Pt3NbSe2Te6 (P3m1) was studied in r²SCAN-L, where its electronic density of states near the Fermi level (within about 0.4 eV) equals 0.586 states/eV per atom.

TiAl (Cmcm) was studied in WC, where its electronic density of states near the Fermi level (within about 0.4 eV) equals 0.858 states/eV per atom.